When the (001) face of α'-strontium orthosilicate (top layer Sr, then 2 O) is calculated with r2SCAN meta-GGA, the isotropic part of the surface stress tensor (positive for tension) is 0.6 N/m.
When the (100) face of orthorhombic W3O7(PO4) in P212121 (top layer 4 O (out of 6 O), then 2 O (out of 6 O) and O) is calculated with r2SCAN meta-GGA, the isotropic part of the surface stress tensor (positive for tension) is 0.1 N/m.
When the (101) face of tetragonal ditantalum boride in I4/mcm (top layer Ta, then B) is calculated with r2SCAN meta-GGA, the isotropic part of the surface stress tensor (positive for tension) is 3.6 N/m.
When the (100) face of tetragonal Zr-Al-Sn compound Zr5AlSn2 in I4/mcm (top layer Zr, then Sn) is calculated with r2SCAN meta-GGA, the isotropic part of the surface stress tensor (positive for tension) is 1.2 N/m.
We ran r2SCAN meta-GGA on the (111) face of NaCl-type scandium monoselenide (top layer half a plane of Sc, then Se) and found that its isotropic part of the surface stress tensor (positive for tension) is 0.0 N/m.
When the (001) face of monoclinic silver manganese chromium selenide Ag2MnCr2Se6 in C2/m (top layer half a plane of Ag, then 3 Se) is calculated with r2SCAN meta-GGA, the isotropic part of the surface stress tensor (positive for tension) is -0.2 N/m.
We ran r2SCAN+rVV10 on the (001) surface of CuSb6O8(SO4)2 in P-1 (ending in O over O and S) and found that its isotropic part of the surface stress tensor (positive for tension) is 0.1 N/m.
We ran r2SCAN meta-GGA on the (101) face of tetragonal Ta-W compound Ta2W in I4/mmm (top layer Ta, then W) and found that its isotropic part of the surface stress tensor (positive for tension) is 3.3 N/m.
When the (041) face of orthorhombic tantalum nickel selenide (top layer Se (out of 3 Se), then Se, half a plane of Ta, Ni, Se, Ta, 3 Se, 2 Se (out of 3 Se) and Se) is calculated with r2SCAN+rVV10, the isotropic part of the surface stress tensor (positive for tension) is 0.2 N/m.
When the (10-11) face of rhombohedral scandium hafnium nitride Sc2HfN2 in R-3m (top layer Sc, then N and Hf) is calculated with r2SCAN meta-GGA, the isotropic part of the surface stress tensor (positive for tension) is 1.6 N/m.
When the (110) surface of Sc5BSe4 in I4/m (ending in Se over Sc) is calculated with r2SCAN meta-GGA, the isotropic part of the surface stress tensor (positive for tension) is 1.6 N/m.
We ran r2SCAN meta-GGA on the (210) face of cubic barium zirconium titanium oxide Ba2ZrTiO6 in Fm-3m (top layer half a plane of Ba2O2, then ZrTiO4) and found that its isotropic part of the surface stress tensor (positive for tension) is -0.1 N/m.